DFT results

crystal, space group, method, result
tetragonal Sn2SbSe, "P4mm, no. 99", r²SCAN+rVV10, shear modulus 16.6 GPa; Young's modulus 44.3 GPa; Poisson ratio 0.34; density 6.45 g/cm³; hydrostatic bulk modulus 43.3 GPa; universal anisotropy index 12
Tl2HI2, C2/m, hybrid DFT (HSE06), calculated least direct gap 2.58 eV; calculated band gap with spin-orbit coupling 2.22 eV; calculated least direct gap with spin-orbit coupling 2.22 eV
Y4P2Te, R-3m, r²SCAN+rVV10, plasma frequency 2.44 eV; rms Fermi velocity 3.94 ×10⁵ m/s; resistivity times mean free path 34.2 ×10⁻¹⁶ Ω m²; lowest plasma frequency 1.30 eV; highest plasma frequency 2.84 eV; resistivity times mean free path along best axis 25.2 ×10⁻¹⁶ Ω m²
orthorhombic AuPd3B, "Amm2, no. 38", DFT (r2SCAN), colour CIELAB (L*) 78; colour CIELAB (a*) 0.00; colour CIELAB (b*) 7; colour CIELAB (C*) 7
monoclinic C14H15BrN2O, "P2_1, no. 4", r²SCAN+rVV10, bulk modulus 10 GPa
Ruddlesden-Popper Fe3Sr4O10, -, hybrid DFT (HSE06), calculated band gap 0.00 eV
orthorhombic Nb2B3, "Cmcm, no. 63", DFT (r2SCAN), elastic constant (C11) 493 GPa; elastic constant (C12) 170 GPa; elastic constant (C13) 167 GPa; elastic constant (C22) 571 GPa; elastic constant (C23) 130 GPa; elastic constant (C33) 594 GPa
Ca2InS4, P-1, DFT (r2SCAN), electron effective mass 1.40 m_e